Computed values

[r²SCAN+rVV10] Y4Te3S3 in R3m, (0001) surface: surface formation energy = 0.14 J/m2
[r2SCAN] orthorhombic Ge3 Ni1 Pr1(111) in Cmmm, nonmagnetic calculation: surface formation energy = 1.15 J/m2
[PBEsol] monoclinic Ba3 Si2 Sr1(100) in P21/m: surface formation energy = 0.50 J/m2
[r2SCAN] rhombohedral Al3 O6 Ru1(0001) in R-3: surface formation energy = 1.59 J/m2